First-principles data

With HSE, we obtain for V<sub>5</sub>Tl (space group Cmmm, orthorhombic) a calculated VBM–CBM gap of 0.0 eV.